Calculated properties

| Compound | Space group | Functional | Result |
|---|---|---|---|
| Mg5Pt6Zn | Immm | r²SCAN | heat of formation -0.8 eV per atom |
| trigonal C$_{2}$ScSn$_{2}$Ti$_{3}$ | #156 | r²SCAN | ⟨q$_{Bader}$⟩(Sc) 1.55 e; ⟨q$_{Bader}$⟩(Ti) 1.51 e; ⟨q$_{Bader}$⟩(Sn) -0.91 e; ⟨q$_{Bader}$⟩(C) -2.13 e |
| tetragonal I$_{2}$NpO$_{2}$Pr | #99 | r²SCAN+rVV10 | hole effective mass m$_{h}$* in the (001) plane 17 m_e |
| orthorhombic B$_{2}$CoTi$_{2}$ | #65 | r²SCAN | reflectance trough wavelength 660 nm; reflectance at the local minimum of the reflection spectrum 47 % |
| 2H-MoSe2 | P63/mmc | r²SCAN+rVV10 shifted to the HSE06 gap | computed blueshift of the absorption onset from the bandgap 0.43 eV; direct absorption onset at α = 10 μm⁻¹ 1.97 eV; optical absorption coefficient for vertical transitions at a wavelength of 589 nm 14 per μm; photovoltaic efficiency limit of a 0.5 μm film from direct optical transitions 18.8 % |
| tetragonal O$_{2}$SScY | #99 | r²SCAN | hull distance 38 meV/atom; cohesive energy (E$_{coh}$) 6.75 eV per atom; mass per unit volume 3.86 g/cc |
| tetragonal GaNbRu$_{2}$ | #123 | r²SCAN | absolute value of the nuclear quadrupole coupling constant of niobium 38.5 MHz; max. NQR freq. (Nb) 6.42 MHz; main component V$_{zz}$ of the EFG tensor at Ga -3.81 ×10²¹ V/m²; gallium electric field gradient (EFG) asymmetry parameter 0.00; absolute value of the nuclear quadrupole coupling constant of gallium 15.8 MHz; max. NQR freq. (Ga) 7.88 MHz |
| Ce3UO8 | R-3m | r²SCAN+U | magnetic moment 0.2 Bohr magnetons per atom |
| orthorhombic BrCl$_{2}$LiPb | #63 | r²SCAN+rVV10 | heat of formation -1.6 eV per atom |
| triclinic ClHoO$_{5}$Te$_{2}$ | #2 | r²SCAN+rVV10 | Pugh's ductility index (B/G) 1.78; longitudinal elastic wave velocity (v$_{l}$) 3.33 km/s; shear-wave speed c$_{s}$ 1.89 km/s; Debye velocity 2.10 km/s; Debye temperature T$_{D}$ 247 K; lower limit of lattice thermal conductivity 0.62 W/mK |
| CuTi4S8 | R-3m | r²SCAN | ε$_{1}$ at 633 nm 6.9; imaginary dielectric function ε$_{2}$(633 nm) 11 |
| monoclinic FeMnTe$_{4}$ | #10 | r²SCAN+rVV10 | mean Mn Bader volume 12.4 Å^3; mean Fe Bader volume 12.4 Å^3; mean Te Bader volume 31.9 Å^3 |